Calculated properties

We ran LDA against the same mixture on WNiIr in P21/m (compare: mixture) and found that its formation energy with respect to competing phases (LDA) is 31 meV/atom.